{"formula": "La₆Ge₂C", "sg": "P2₁/c", "xc": "r²SCAN", "calculated band gap [eV]": 0.00}
{"formula": "ZnIrY₂", "sg": "Amm2", "xc": "r²SCAN", "ρλ along the worst axis [×10⁻¹⁶ Ω m²]": 27.8}